CaPbZr2O6 [P4mm] by PBE (remark: doubtful) => directional harmonic mean hole mass ⟨1/mh*⟩⁻¹ 0.973 mₑ